V_O with added H near the a-HfO₂/a-InGa₃Zn₂O₈ interface (0.7 Å into the a-InGa₃Zn₂O₈ from interface 1) was studied in r2SCAN (remark: one site in one model; a nearby site is lower; a lower state of another sort isn't counted; a lower structure may be missing; the passivant doesn't stay bonded at the defect; its depth differs with its charge; not checked against measurements), where its binding energy (positive if bound) relative to interstitial H 4.9 Å into the amorphous InGa₃Zn₂O₈, Fermi level at the VBM of amorphous InGa₃Zn₂O₈ equals 0.13 eV, its binding energy (positive if bound) relative to interstitial H 4.9 Å into the amorphous InGa₃Zn₂O₈, Fermi level at mid-gap of amorphous InGa₃Zn₂O₈ equals 0.13 eV and its binding energy of H relative to interstitial H at 4.9 Å into the amorphous InGa₃Zn₂O₈, positive for bound, EF at the a-InGa₃Zn₂O₈ CBM equals 0.13 eV.